InGa2AlO6 (#15) by r2SCAN meta-GGA -> volume per atom 11.0 A^3/atom
CaY2Pd3Al3 (#38) by r2SCAN+rVV10 -> heat of formation -0.81 eV atom⁻¹